First-principles data

formula & case & functional & density of states N(E) averaged over approximately EF ± 0.2 eV [states/eV per atom] & electron spin polarization in an energy window around EF [%] & maximum local spin moment [μ_B] \\
\hline
Mn2SeTe & 2D slab & PBE & 0.553 & 42.57 & 1.507 \\